Computed values

## ordered Mg0.5Cd0.5O (#166), -1% (0001) biaxial strain
DFT-r2SCAN results
total energy per atom referenced to zero strain: 2.231 meV atom⁻¹
direction-averaged in-plane stress σ_ip (positive for tension): -3.023 GPa